First-principles data

Calculations on La3AlO in Cmcm, No. 63 with HSE06 yield a density of states N(E) averaged over approximately EF ± 0.2 eV of 0.653 states/eV per atom.
Calculations on a neutral Co vacancy in a sheet of CoCl3 (32-atom cell) with LDA (remark: doubtful) yield a work function of 6.91 eV.